DFT results

gas-phase reaction TeH(OH) → TeH + OH by a collision-limit estimate on r²SCAN-D4//PBE0-D3(BJ) (remark: not checked against measurements; spin-orbit coupling is treated only roughly) -> log10 of an upper bound on the high-pressure rate constant in s⁻¹ (200 °C) -10.1, log10 of an upper bound on the high-pressure rate constant in s⁻¹ (300 °C) -5.5, log10 of an upper bound on the high-pressure rate constant in s⁻¹ (400 °C) -2.3
gas-phase reaction Zr(NMe2)(OH)3 → Zr(OH)3 + NMe2 by a collision-limit estimate on ωB97M-V//PBE0-D3(BJ) (remark: not checked against measurements) -> log10 of an upper bound on the high-pressure rate constant in s⁻¹ (200 °C) -20.0, log10 of an upper bound on the high-pressure rate constant in s⁻¹ (300 °C) -13.3, log10 of an upper bound on the high-pressure rate constant in s⁻¹ (400 °C) -8.6
gas-phase reaction WCl5(NEt2) → WCl5 + NEt2 by a collision-limit estimate on CCSD(T)//PBE0-D3(BJ) (remark: not checked against measurements; spin-orbit coupling is treated only roughly) -> log10 of an upper bound on the high-pressure rate constant in s⁻¹ (200 °C) -4.0, log10 of an upper bound on the high-pressure rate constant in s⁻¹ (300 °C) 0.1, log10 of an upper bound on the high-pressure rate constant in s⁻¹ (400 °C) 3.1
gas-phase reaction Zr(MeCp)Br3 → Zr(MeCp)Br2 + Br by a collision-limit estimate on r²SCAN-D4//PBE0-D3(BJ) (remark: not checked against measurements) -> log10 of an upper bound on the high-pressure rate constant in s⁻¹ (200 °C) -26.2, log10 of an upper bound on the high-pressure rate constant in s⁻¹ (300 °C) -18.6, log10 of an upper bound on the high-pressure rate constant in s⁻¹ (400 °C) -13.2
gas-phase reaction Sb(OH)3 → Sb(OH)2 + OH by a collision-limit estimate on ωB97M-V//PBE0-D3(BJ) (remark: not checked against measurements) -> log10 of an upper bound on the high-pressure rate constant in s⁻¹ (200 °C) -23.4, log10 of an upper bound on the high-pressure rate constant in s⁻¹ (300 °C) -16.2, log10 of an upper bound on the high-pressure rate constant in s⁻¹ (400 °C) -11.2
gas-phase reaction SiH2(NCMe) → SiH2 + MeCN, NCMe: acetonitrile by a collision-limit estimate on CCSD(T)//PBE0-D3(BJ) (remark: not checked against measurements) -> log10 of an upper bound on the high-pressure rate constant in s⁻¹ (200 °C) 8.1, log10 of an upper bound on the high-pressure rate constant in s⁻¹ (300 °C) 9.6, log10 of an upper bound on the high-pressure rate constant in s⁻¹ (400 °C) 10.7
gas-phase reaction Ti(C5Me5)Cl3 → Ti(C5Me5)Cl2 + Cl by a collision-limit estimate on ωB97M-V//PBE0-D3(BJ) (remark: not checked against measurements) -> log10 of an upper bound on the high-pressure rate constant in s⁻¹ (200 °C) -21.4, log10 of an upper bound on the high-pressure rate constant in s⁻¹ (300 °C) -14.7, log10 of an upper bound on the high-pressure rate constant in s⁻¹ (400 °C) -10.0
the gas-phase reaction SnCl3I → SnCl2I + Cl by a collision-limit estimate on ωB97M-V//PBE0-D3(BJ) (remark: not checked against measurements) -> log10 of an upper bound on the high-pressure rate constant in s⁻¹ (200 °C) -20.2, log10 of an upper bound on the high-pressure rate constant in s⁻¹ (300 °C) -13.6, log10 of an upper bound on the high-pressure rate constant in s⁻¹ (400 °C) -9.0
the gas-phase reaction WO(NMe2)4 → WO(NMe2)3 + NMe2 by a collision-limit estimate on ωB97M-V//PBE0-D3(BJ) (remark: not checked against measurements; unsure, as CCSD(T) disagrees) -> log10 of an upper bound on the high-pressure rate constant in s⁻¹ (200 °C) -1.2, log10 of an upper bound on the high-pressure rate constant in s⁻¹ (300 °C) 2.5, log10 of an upper bound on the high-pressure rate constant in s⁻¹ (400 °C) 5.1
gas-phase reaction Ge(MeCp)2 → Ge(MeCp) + MeCp by a collision-limit estimate on r²SCAN-D4//PBE0-D3(BJ) (remark: not checked against measurements) -> log10 of an upper bound on the high-pressure rate constant in s⁻¹ (200 °C) -6.7, log10 of an upper bound on the high-pressure rate constant in s⁻¹ (300 °C) -2.0, log10 of an upper bound on the high-pressure rate constant in s⁻¹ (400 °C) 1.3
gas-phase reaction Mo(OtBu)4 → Mo(OtBu)3 + OtBu by a collision-limit estimate on ωB97M(2)//PBE0-D3(BJ) (remark: not checked against measurements; a ground state's spin is unsure) -> log10 of an upper bound on the high-pressure rate constant in s⁻¹ (200 °C) -17.6, log10 of an upper bound on the high-pressure rate constant in s⁻¹ (300 °C) -10.9, log10 of an upper bound on the high-pressure rate constant in s⁻¹ (400 °C) -6.2
the gas-phase reaction W(O)Et4 → W(O)Et3 + Et by a collision-limit estimate on ωB97M(2)//PBE0-D3(BJ) (remark: not checked against measurements) -> log10 of an upper bound on the high-pressure rate constant in s⁻¹ (200 °C) 0.5, log10 of an upper bound on the high-pressure rate constant in s⁻¹ (300 °C) 4.1, log10 of an upper bound on the high-pressure rate constant in s⁻¹ (400 °C) 6.7
gas-phase reaction RhCp(CO)(CNMe) → RhCp(CNMe) + CO, CNMe: methyl isocyanide by a collision-limit estimate on CCSD(T)//PBE0-D3(BJ) (remark: not checked against measurements; a ground state's spin is unsure) -> log10 of an upper bound on the high-pressure rate constant in s⁻¹ (200 °C) -8.5, log10 of an upper bound on the high-pressure rate constant in s⁻¹ (300 °C) -3.8, log10 of an upper bound on the high-pressure rate constant in s⁻¹ (400 °C) -0.5
the gas-phase reaction HfCp2Me2 → HfCpMe2 + Cp by a collision-limit estimate on ωB97M(2)//PBE0-D3(BJ) (remark: not checked against measurements) -> log10 of an upper bound on the high-pressure rate constant in s⁻¹ (200 °C) -28.5, log10 of an upper bound on the high-pressure rate constant in s⁻¹ (300 °C) -19.8, log10 of an upper bound on the high-pressure rate constant in s⁻¹ (400 °C) -13.7
the gas-phase reaction [GaCl2Br]2 → 2 GaCl2Br by a collision-limit estimate on ωB97M-V//PBE0-D3(BJ) (remark: not checked against measurements) -> log10 of an upper bound on the high-pressure rate constant in s⁻¹ (200 °C) 8.9, log10 of an upper bound on the high-pressure rate constant in s⁻¹ (300 °C) 10.7, log10 of an upper bound on the high-pressure rate constant in s⁻¹ (400 °C) 12.0
gas-phase reaction Hf(OH)4 → Hf(OH)3 + OH by a collision-limit estimate on ωB97M(2)//PBE0-D3(BJ) (remark: not checked against measurements) -> log10 of an upper bound on the high-pressure rate constant in s⁻¹ (200 °C) -42.6, log10 of an upper bound on the high-pressure rate constant in s⁻¹ (300 °C) -32.3, log10 of an upper bound on the high-pressure rate constant in s⁻¹ (400 °C) -25.1